Calculated properties

formula, symmetry, functional, result
Sc7Ga2Te2, C2/m, DFT-PBEsol, compression modulus 74 GPa
La5Ge5Si2, "Cmcm, #63", DFT (r2SCAN), width of the hyperbolic energy window 0.00 eV; chroma √(a*² + b*²) 5; CIELAB L* 73; a* value 2; b* 4; smallest principal value of ħω_p 1.50 eV
HoIrSi2, Cmcm, DFT (r2SCAN), shear modulus 44 GPa; elastic modulus (E) 121 GPa
gamma-Nb4N3, -, DFT (r2SCAN), "r2SCAN square-wire resistivity ρ (w = 8 nm, T = 300 K, any SOC correction included) 45.6 uOhm cm; Drude relaxation time at 300 K (r2SCAN, with any spin-orbit correction) 4.5 fs; phonon contribution to the resistivity at 77 K from Ziman's formula with the r2SCAN functional and any spin-orbit coupling (SOC) correction 5.20 uOhm cm; plasma frequency (r2SCAN, with any SOC correction) 5.51 eV; temperature coefficient of the phonon-limited resistivity at 300 K 0.383 % per K; maximum-to-minimum directional resistivity ratio from r2SCAN with any spin-orbit coupling correction 1.29"